{"formula": "a-HfO2/ML-WSe2", "case": "Hf atom (bonded to 6 O at 1.97 to 2.48 Å; 4.8 Å from the defect's centre; 3.5 Å into the amorphous HfO2 from the interface) at an O vacancy with added H (charge +3; 0.9 Å into the amorphous HfO2 from the interface) in a stack", "xc": "PBEsol ΔSCF on HSE06+D3(BJ) geometries", "remark": "atoms' shifts narrowly missed their lab check; one small model of the interface; includes a wider rearrangement of the stack; an unsure alignment; atoms move off their sites; the passivant doesn't stay bonded at the defect; a final state kept from drawing electrons into an empty level; the frozen core made Hf's shifts 21% too large in test molecules", "Hf 4f CLS vs. mean BE inside defect-free a-HfO2 [eV]": 0.45, "initial-state contribution to the Hf 4f core-level shift relative to the mean line position inside defect-free amorphous HfO2 [eV]": 0.46, "screening contribution to the Hf 4f binding-energy shift with respect to the average inside the a-HfO2 without the defect [eV]": -0.01}
{"formula": "Hf0.5Zr0.5O2 on SiO2 (both amorphous)", "case": "Hf atom (bonded to 6 O at 1.97 to 2.17 Å; 4.0 Å from the defect's centre; 3.3 Å into the amorphous Hf0.5Zr0.5O2 from the interface) at interstitial H (charge -1; 3.0 Å into the amorphous Hf0.5Zr0.5O2 from the interface) in a stack", "xc": "HSE06 ΔSCF", "remark": "atoms' shifts narrowly missed their lab check; one small model of the interface; the frozen core made Hf's shifts 21% too large in test molecules", "ΔE_B(Hf 4f) relative to the same atom in the defect-free system [eV]": -0.12}
{"formula": "monoclinic-phase (001) HfO2 on top of a-SiO2", "case": "Hf atom (bonded to 5 O at 1.96 to 2.17 Å; 1.9 Å from the defect's centre; 1.7 Å into the monoclinic HfO2 from the interface) at an O vacancy (charge +1; spin moment 1 μB; 0.8 Å into the monoclinic HfO2 from the interface) in a stack", "xc": "HSE06 ΔSCF", "remark": "atoms' shifts narrowly missed their lab check; one small model of the interface; the mean of any spin-split line; the frozen core made Hf's shifts 21% too large in test molecules", "ΔE_B(Hf 4f) relative to the same atom in the defect-free system [eV]": 0.55}
{"formula": "HfO2/nitrided-SiO2 gate stack on Si(001)", "case": "Hf atom (bonded to 7 O at 2.04 to 2.25 Å; 4.9 Å into the amorphous HfO2 from the SiO2/HfO2 interface nearest the channel's lower face) in a stack", "xc": "PBEsol ΔSCF on HSE06 geometries", "remark": "atoms' shifts narrowly missed their lab check; one small model of the interface; a final state kept from drawing electrons into an empty level; the frozen core made Hf's shifts 21% too large in test molecules", "Hf 4f binding energy shift relative to the average inside the amorphous HfO2 [eV]": 0.14, "initial-state Hf 4f core-level shift with respect to the average line position inside the a-HfO2 [eV]": 0.17, "electronic relaxation contribution to the Hf 4f BE shift from the average over interior hafnium atoms of the amorphous HfO2 [eV]": -0.03}
{"formula": "hexagonal lanthana", "sg": "P-3m1", "case": "O_i-Hf_La complex, charge +1, on the O site with 6 La at 2.73 Å, atom: Hf with 6 O at 2.06 to 2.24 Å, part of the defect", "xc": "PBEsol ΔSCF on r2SCAN geometries", "remark": "such values missed their lab check, which had only other elements; the frozen core may make Hf's shifts 10 to 20% too large", "Hf 4f BE shift referenced to the hafnium-on-lanthanum defect with charge +1 [eV]": 0.08}
{"formula": "orthorhombic-phase Hf0.5Zr0.5O2 with TiN(111) top and bottom electrodes and 5.6 O atoms added per nm²", "case": "Hf atom (bonded to 6 O at 2.05 to 2.40 Å and 1 N at 2.09 Å; 2.1 Å from the defect's centre; 2.8 Å into the orthorhombic Hf0.5Zr0.5O2 from the electrode's outer plane that the polarization points towards) at an O vacancy (1.5 Å outside the electrode's outer plane that the polarization points towards) in a stack", "xc": "PBEsol ΔSCF on r2SCAN geometries", "remark": "atoms' shifts narrowly missed their lab check; one small model of the interface; the oxide has a head-to-head domain wall; includes a wider rearrangement of the stack; atoms move off their sites; without the defect, a final state screened by an electron from the metal, up to 1 eV under the poorly screened one; a final state screened by an electron from the metal, up to 1 eV under the poorly screened one; the frozen core made Hf's shifts 21% too large in test molecules", "ΔE_B(Hf 4f) relative to the same atom in the defect-free system [eV]": -0.49, "initial-state contribution to the Hf 4f core-level shift relative to the same atom without the defect [eV]": -0.49, "ΔE_B^final(Hf 4f), screening term only, vs. the same atom without the defect [eV]": 0.00}
{"formula": "ordered Hf0.5Zr0.5O2", "sg": "Pc", "case": "V_O-Sr_Hf complex, polar orthorhombic phase, Hf and Zr in alternate (001) planes, charge -2, on the O site with 2 Hf at 2.04 to 2.13 Å and 1 Zr at 2.17 Å, atom: Hf with 6 O at 2.03 to 2.24 Å, 2.2 Å from the defect", "xc": "r2SCAN ΔSCF", "remark": "such values missed their lab check, which had only other elements; the frozen core may make Hf's shifts 10 to 20% too large", "Hf 4f core-level shift relative to the perfect crystal [eV]": -0.98, "initial-state term of ΔE_B(Hf 4f) (defective minus perfect crystal) [eV]": -0.47, "core-hole screening component of the hafnium 4f XPS chemical shift vs. the defect-free crystal [eV]": -0.51}
{"formula": "a-HfO2/ML-WS2", "case": "Hf atom (bonded to 6 O at 2.00 to 2.43 Å and 1 Cl at 2.44 Å; bonded to the added Cl; 2.6 Å into the amorphous HfO2 from the interface) at an O dangling bond (backed by two Hf) with Cl in place of the O (charge 0; 1.0 Å into the amorphous HfO2 from the interface) in a stack", "xc": "HSE06 ΔSCF on HSE06+D3(BJ) geometries", "remark": "atoms' shifts narrowly missed their lab check; one small model of the interface; the frozen core made Hf's shifts 21% too large in test molecules", "ΔE_B(Hf 4f) relative to the same atom in the defect-free system [eV]": -0.12}
{"formula": "monoclinic hafnia", "case": "O_i-Nb_Hf complex, charge -1, atom: Hf with 8 O at 2.04 to 2.36 Å, 2.2 Å from the defect", "xc": "HSE06 ΔSCF on r2SCAN geometries", "remark": "such values missed their lab check, which had only other elements; the frozen core may make Hf's shifts 10 to 20% too large", "Hf 4f core-level shift relative to the perfect crystal [eV]": -0.28}
{"formula": "bixbyite yttria", "case": "V_O-Hf_Y complex, charge -1, on the Y site with 6 O at 2.25 to 2.33 Å, atom: Hf with 5 O at 2.07 to 2.39 Å, part of the defect", "xc": "PBEsol ΔSCF on r2SCAN geometries", "remark": "such values missed their lab check, which had only other elements; the frozen core may make Hf's shifts 10 to 20% too large; less sure, as charge may have moved towards the hole", "Hf 4f BE shift referenced to the hafnium-on-yttrium defect with charge +1 [eV]": -1.64}
{"formula": "α-aluminum oxide", "case": "Zn_Al-Hf_Al complex, charge 0, atom: Hf with 6 O at 2.02 to 2.05 Å, part of the defect", "xc": "PBEsol ΔSCF on r2SCAN geometries", "remark": "such values missed their lab check, which had only other elements; the frozen core may make Hf's shifts 10 to 20% too large", "Hf 4f BE shift referenced to the hafnium-on-aluminum defect with charge +1 [eV]": -0.73}